Calculated properties

At the r2SCAN level, a neutral nickel vacancy (V_Ni) (site 1 of 2) in Fr2Ni3S4 (Fmmm, No. 69) (36-atom supercell, elemental reference states) shows a formation enthalpy of 2.31 eV.

At the PBEsol level, a neutral tungsten vacancy (V_W) (site 4 of 4) in TiW7 (P4/mmm, No. 123) (Ti-rich environment, 32 atoms per supercell) shows a formation enthalpy of 3.93 eV.

According to MACE-MPA-0 (machine-learned potential), a neutral oxygen vacancy (V_O) in Y6In2NO (Fm-3m, No. 225) (40-atom supercell, elemental reference states) has a formation enthalpy of 6.47 eV.

According to PBEsol, neutral antisite silver on the copper sublattice (Ag_Cu) in Ni3AgCu2Sn2 (P-4m2, No. 115) (32-atom supercell, elemental reference states) has a formation enthalpy of 0.37 eV.